First-principles data

rhombohedral Sb<sub>4</sub>Al<sub>4</sub>NAs<sub>7</sub> (space group #160) by r2SCAN -> density 4.571 g/cm³, mean distance to the nearest neighbour 2.449 Å, lattice constant a 3.998 Å, lattice constant c 89.22 Å, mean distance from the Sb site to its 4 nearest neighbours 2.752 Å